tetragonal GaBN2 [P-4m2], uniaxial strain ∥ [110]: +1% | LDA (remark: doubtful: the result may have an error that comes from the set-up or the analysis) | effective mass of electrons 0.46 m_e
rhombohedral BiLuC3N6 [R3], +2% biaxial strain parallel to (0001), zero out-of-plane strain | HSE06 (remark: doubtful) | effective mass of electrons 1.31 m_e
C8H7SbS2 [P21] | r²SCAN+D3(BJ) | effective mass of electrons 1.15 m_e
Al3GaP4S12Se4 [P1], +1% biaxial strain in the (001) plane | r2SCAN | effective mass of electrons 0.89 m_e
CsBr3 [R-3m] | r2SCAN | effective mass of electrons 1.55 m_e
MgZn7O8 [Cm], +1.6% biaxial strain in the (100) plane | r2SCAN | effective mass of electrons 0.22 m_e
ferroelectric orthorhombic ZrO2, (010)-plane biaxial strain: -1.5% | HSE06 | effective mass of electrons 1.78 m_e
Bi3O4At [P4/mmm] | r2SCAN | effective mass of electrons 0.17 m_e